First-principles data

Ru2BiO6 (P-31m), V(O)^{0} defect, periodic cell with 27 atoms / PBEsol / density of states within about 0.4 eV of the Fermi level: 0.734 states/eV per atom